Calculated properties

According to binary-encounter-Bethe (BEB) theory on Hartree-Fock orbitals with an ωB97M-V threshold, gaseous AlCl(OEt) (name: chloro(ethoxo)aluminium) (remark: this method missed its lab check) has a peak value of the total electron ionisation cross-section Q_ion of 12.6 Å². At the r2SCAN+rVV10 level, the reaction O-Si(SiCl3)Cl2* + H2O → O-SiCl2(OH)* + SiHCl3 (co-reactant's ligand exchange; following O-H* + Si2Cl6 → O-Si(SiCl3)Cl2* + HCl; the grafted Si is bonded to one O of the surface; SiCl3 = trichlorosilyl) on low-cristobalite SiO2(101) carrying 4.9 single (Q³) SiOH groups per 100 Å² (cell area 1.63 nm²) (remark: other bonds change too) shows a ZPE contribution to E_a (from the adsorbed state) of -0.11 eV, a ZPE correction to the TS energy (relative to separated reactants) of 0.00 eV and a change in zero-point energy from isolated reactants to isolated products of 0.02 eV. At the optB88-vdW on rev-vdW-DF2 geometries level, an ordered monolayer of the carboxylic acid C9H18O2 (R-COOH → RCOO* + ½ H2, R = octyl) on clean Ni(111) (3.85 molecules per square nanometre, with 1 in the computational cell) (remark: not checked against measurements; noisy by about 0.05 eV) shows a Φ_bare of 5.39 eV. According to LAK on r2SCAN geometries, an O atom (bonded to 3 Ga; 1.94 Å from the defect) at interstitial H (charge +1; as a hydroxyl; nearest metals Ga at 2.3 Å, Ga at 2.4 Å, Ga at 2.7 Å, Ga at 2.7 Å and Ga at 3.0 Å) in amorphous Ga2O3 (remark: such values missed their lab check; a learned potential made the glass) has a NQCC C_Q for ¹⁷O of 4.72 MHz. At the PBEsol on HSE06 geometries level, an Al_Hf-Si_Hf pair in ordered Hf0.5Zr0.5O2 (Pc) (polar orthorhombic phase, Hf and Zr in alternate (001) planes, charge 0, spin 1/2, about C1 symmetry, nucleus: Zr with 7 O at 2.05 to 2.32 Å, 3.44 Å from the atom with the most spin) (remark: a lower, rearranged state exists) shows a C_Q(⁹¹Zr) of -22.4 MHz and a site spin magnetisation (Voronoi-cell integration) of 0.000 electrons. At the hybrid DFT (HSE06) level, a Sc_Hf-Cu_i pair in baddeleyite-type HfO2 (net spin moment: 0 μB for charge +2, 1 μB for charge +1) (remark: the host also self-traps holes; such barriers missed their lab check, and real ones can be far lower) shows a classical thermal barrier for hole capture from the 1D configuration-coordinate model, starting charge state +1 of 0.01 eV and a non-radiative hole-capture barrier by Marcus theory, starting from charge state +1 of 0.01 eV. According to a mean-field microkinetic model on rev-vdW-DF2 (worse than guessing on published processes), a Rh(100) substrate under thermal ALD cycles of Rh(MeCp)(chd) followed by H2 (doses: 10 Pa for 2 s then 100 Pa for 10 s, with 5 s purges, chd: 1,3-cyclohexadiene) (remark: this model missed its lab check; the model has no sink for the precursor's carbon, so any that stays limits growth; no growth of Rh; that may be false, as this functional puts deposition too far uphill) has a net Rh gain per ALD cycle at a substrate temperature of 200 °C of 0.12 atoms/nm². According to HSE06 ΔSCF on r2SCAN+rVV10 geometries, a C atom (bonded to 2 O and C, and to O of the surface) of intact adsorbed CF3COOH on hydroxylated (-111) face of monoclinic-phase ZrO2 bearing 4.5 bridging OH groups per square nanometer (surface coverage 0.75 nm⁻²) (remark: its lab check passed, but had no case like this; at best metastable, as a reacted form is lower; a bond of the surface opens) has a BE(C 1s) relative to E_vac of the surface prior to adsorption (single-line experimental calibration) of 294.35 eV. According to r2SCAN ΔSCF on HSE06 geometries, an O atom (bonded to 3 Hf at 2.03 to 2.07 Å; 2.4 Å from the defect's centre; 1.9 Å into the amorphous HfO2 from the interface) at an O vacancy (charge 0; 1.8 Å into the amorphous HfO2 from the interface) in a stack of amorphous InGaZnO4 with an amorphous HfO2 overlayer (remark: atoms' shifts narrowly missed their lab check; one small model of the interface; this charge may be bound only by the small cell) has a core-level shift (CLS) of O 1s from its mean binding energy inside the pristine (defect-free) amorphous HfO2 of 0.17 eV. At the HSE06 ΔSCF level, a Si atom (bonded to 3 O at 1.62 to 1.67 Å and 1 Si at 2.51 Å; 1.4 Å from the defect's centre; 2.4 Å into the amorphous SiO2 from the Si/SiO2 interface at the channel's upper face) at an O vacancy (charge 0; 2.2 Å into the amorphous SiO2 from the Si/SiO2 interface at the channel's upper face) in a stack of ZrO2/SiO2 gate stack on Si(001) (remark: atoms' shifts narrowly missed their lab check; one small model of the interface; the frozen core made Si's shifts 12% too large in test molecules) shows a ΔBE (Si 2p, same atom, with defect minus without) of -0.67 eV. At the ωB97M-V//r2SCAN+rVV10 level, a neutral In atom on Al's site in clean AlAs(001)-c(4×4)β surface (1.28 nm² supercell) (remark: r2SCAN+rVV10 missed its lab check) shows a subsurface segregation energy from the ninth to the third atomic plane (negative if favourable) of -0.22 eV, a segregation energy from the ninth to the fifth atomic layer (negative if favorable) of -0.04 eV and a ΔE_seg, 9th → 7th atomic layer (< 0 if favourable) of -0.05 eV. At the DFT (r2SCAN) level, SiC (P63mc) (6H, (10-10)[-12-10] shear, all other stress components relaxed) (remark: this method missed its lab check) shows a theoretical strength in shear τ_th (first local maximum of the Cauchy stress) of 38.2 GPa and a theoretical shear strength normalised by the shear modulus of 0.184.